{"formula": "α-cristobalite SiO2(101) slab with single (Q3) silanols at a coverage of 4.9 nm⁻²", "case": "N atom (in C10H18HfNO; bonded to 2 C and Hf) of the adsorbed product of the step O-Hf(C5H5)(NMe2)2* + iPrOH → O-Hf(C5H5)(NMe2)(OiPr)* + HNMe2 (earlier: HfCp(NMe2)3 binds at O-H and loses NMe2 as HNMe2), adsorption density 0.61 nm⁻²", "xc": "r²SCAN+rVV10", "remark": "the product may have lower forms", "bond length N-C [Å]": 1.45, "bond length N-Hf [Å]": 2.03, "height above the adsorbate-free surface's top heavy atom [Å]": 2.0}